Simulation summary

| compound | system | method | shortest adsorbate–surface S–Ge distance [Å] | shortest adsorbate–surface H–O distance [Å] | shortest O-H···S hydrogen bond length, from surface H to acceptor S [Å] |
|---|---|---|---|---|---|
| H₂S on the bare (110) surface of rutile GeO₂ | coverage 0.93 per nm², reacted: split into SH (on Ge) and H (on O), 1 S-H bond opened | r2SCAN+rVV10 | 2.29 | 1.00 | 2.18 |